Q: What does PBEsol (partly with r2SCAN force constants) + T-matrix and Boltzmann transport give for a Mg dopant on a C site in 4H-silicon carbide (4H host, 1×10²⁰ cm⁻³ of uncharged defects, Mg shifted off the k-type C site, akin to an interstitial next to a vacancy, RTA solution at T = 300 K) (remark: the same calculation in r2SCAN missed its lab check; from a small supercell, whose images affect the defect strongly)?
A: The phonon frequency (below which 50% of the heat is carried) is 2.3 THz and the phonon mean free path (below which 50% of the heat is carried) is 2400 nm.